DFT results

crystal  symmetry  system  method  remark  hole mass (harmonic mean over directions) [m_e]
BrCsF2In  Imm2  -  PBEsol+D3(BJ)  -  1.311
GaIn5P6  P-4m2  -  DFT (LDA)  -  0.090
HfGeO4 (hafnium germanate)  I41md  -  DFT-PBEsol  -  1.730
AlNbO4 (aluminum niobate)  Imm2  (001) plane strained biaxially by +3%, remaining dimensions unchanged  GLLB-SC  doubtful  2.071